1. bare Pt(111) slab, reaction MoCl5 → MoCl4* + Cl* at a full inhibitor layer of trimethoxy(propyl)silane (bound by Si(nPr)(OMe)3 → SiC6H15O3* + ½ H2; 1.8 per nm²), less one molecule per cell,, 1.67 nm² of surface per supercell: r2SCAN+rVV10 Bader charge of the reacting Mo atom at the transition state 1.68 e, Bader charge of the reacting Cl atom at the transition state -0.46 e
2. bare W(110), reaction Mo(CO)6 → Mo(CO)5* + CO* at a full inhibitor layer of pyrrole (bound by pyrrole → C4H4N* + ½ H2; 4.7 per nm²), 1.48 nm² cell: r2SCAN+rVV10 (remark: an unconfirmed saddle; the inhibitors move aside, over an unknown barrier) Bader charge of the reacting Mo atom at the transition state 1.43 e, Bader charge of the reacting C atom at the transition state 0.30 e